Calculated properties

When an antimony-for-silicon substitution in ordered Ba0.5Ca0.5CuSi [P-3m1] (1 in every 8 substituted) is calculated with r2SCAN meta-GGA (remark: doubtful), the average DOS within approximately ±0.4 eV of the Fermi level is 0.507 states/eV per atom. We ran optB86b-vdW on the (010) surface of MgHg2S3 [Imm2] (18.4 Å film) and found that its EA is 5.22 eV. We ran r²SCAN+SOC on Br substituting for S in HfTaS2Se2 [C2/m] (1 in 12) and found that its average DOS within approximately ±0.4 eV of the Fermi level is 0.299 states/eV per atom. We ran rVV10 on a tellurium-for-sulfur substitution (site 2 of 2) in ordered AlSCl0.5Br0.5 [Cm] (1 in every 12 substituted) and found that its substitution energy E_sub is 1.53 eV. We ran MACE-MPA-0+D3(BJ) (machine-learned potential) on Al2InSi3C3N3 [P31m] and found that its speed of sound (longitudinal, polycrystalline) is 9.096 km/s, its vt (polycrystal) is 5.242 km/s and its elastic Debye temperature θD is 779.0 K. We ran HSE06 hybrid DFT on the (010) surface of FeCo5 [Cmmm] (5.3 Å film) and found that its theoretical energy gap is 0.00 eV. We ran DFT (PBEsol) on In6AsSb5 [Amm2] and found that its lowest Γ-point phonon frequency excluding acoustic modes (imaginary reported as negative) is 17.57 cm-1. We ran DFT (PBEsol) on Ta2Nb4CN5 [Pmm2] and found that its average DOS within approximately ±0.4 eV of the Fermi level is 0.304 states/eV per atom. When the (100) HfNiSi2 surface [P4/nmm] (3.7 Å thin film) is calculated with HSE06 hybrid DFT (remark: doubtful), the average DOS within approximately ±0.2 eV of the Fermi level is 0.407 states/eV per atom. When a neutral chromium vacancy in CrIr3 [P63/mmc] (Ir-rich limit, 24-atom supercell) is calculated with PET-OMat-S (machine-learned potential), the energy of formation is 1.43 eV. We ran HSE06 hybrid DFT on Mo2Ru4CuAl [R-3m] and found that its theoretical energy gap is 0.00 eV. When a neutral palladium vacancy in Ca4Pd2Au [R-3m] (28 atoms/cell) is calculated with HSE06 hybrid DFT, the average DOS within approximately ±0.4 eV of the Fermi level is 0.428 states/eV per atom. When the (100) surface of GdZnAsO [P4/nmm] (7.9 Å film) is calculated with HSE06 hybrid DFT, the EA is 2.46 eV. When Ca2HfZrSb4 [P2/m] is calculated with optB88-vdW, the average DOS within approximately ±0.4 eV of the Fermi level is 0.254 states/eV per atom. We ran PET-OMAD-S (machine-learned potential) on CaAgGa4 [C2/m] and found that its heat of formation is -0.28 eV/atom. When a neutral sulfur vacancy (site 6 of 9) in TiSn4S9Se [P1] (30 atoms/cell) is calculated with CAM-B3LYP, the theoretical widest gap in the density of states around EF is 3.252 eV and the theoretical gap between the highest occupied and lowest unoccupied levels is 3.252 eV. When Y4N2STe2 [C2/m] is calculated with DD-r²SCANH, the threshold energy for strong absorption (10 per micrometer) is 3.357 eV, the spectral reflectance at 589 nm is 23.06 %, the index of refraction n for 589 nm light is 2.847, the extinction coefficient at 589 nm is 0.037, the index of refraction n for 193 nm light is 2.301 and the extinction coefficient at 193 nm is 1.850. When Cr5Mn [Cmmm] is calculated with DFT (PBEsol), the average DOS within approximately ±0.4 eV of the Fermi level is 1.087 states/eV per atom. We ran r²SCAN+rVV10 on a nanosheet of InAlS3 [Cmc21] (number of layers: 3) and found that its ionisation energy is 7.13 eV. When a platinum-for-ruthenium substitution in BaLaRu2Ge2 [P4mm] (1 in every 8 substituted) is calculated with SOGGA, the average DOS within approximately ±0.4 eV of the Fermi level is 0.664 states/eV per atom. When a nanosheet of SnSSe [C2/c] (number of layers: 2) is calculated with r²SCAN+D3(BJ) (remark: doubtful), the electron effective mass m* is 0.35 mₑ. We ran EV93 on the (11-20) surface of Cd4HgSTe4 [R3m] (4.5 Å film) and found that its ionisation energy is 5.05 eV. We ran PBEsol+DMFT on the (010) Co6Ga5Ge surface [Cmmm] (18.1 Å thin film) and found that its largest long-lived d-shell local moment in the paramagnetic state is 0.276 Bohr magnetons, its max. d-shell μ_inst is 1.433 Bohr magnetons and its effective mass enhancement is 1.501. When the (101) IrNiSn4 surface [P4/mmm] (3.6 Å thin film) is calculated with vdW-DF-C09, the work function is 4.12 eV.